First-principles data

[r2SCAN+SOC] Ca5Al2Sb6 (Pbam): SOC-corrected r2SCAN band gap = 0.33 eV [experiment: optical gap 0.65 eV (Ca5Ga2As6 type, optical absorption)]
[r2SCAN+SOC] C10H8O3 (P-1, triclinic): SOC-corrected r2SCAN band gap = 2.89 eV
[r2SCAN+SOC] Tl2Mg3Cl8 (C2/m, monoclinic): SOC-corrected r2SCAN band gap = 4.27 eV
[r2SCAN+SOC] CsH2F3 (P2_12_12_1, orthorhombic): SOC-corrected r2SCAN band gap = 7.95 eV
[r2SCAN+SOC] Sc2Te3 (P-1, triclinic): SOC-corrected r2SCAN band gap = 0.10 eV
[r2SCAN+SOC] NbV3O10 (P-4m2, tetragonal): SOC-corrected r2SCAN band gap = 1.52 eV
[r2SCAN+SOC] Ba3SrTi4O12 (I4mm, tetragonal): SOC-corrected r2SCAN band gap = 2.24 eV
[r2SCAN+SOC] CuScSe2 (C2/m, monoclinic): SOC-corrected r2SCAN band gap = 0.84 eV